Computed values

PdTe2 [#61], at 1 GPa | PBE (remark: doubtful) | H − H_pyrite: -3.700 meV atom⁻¹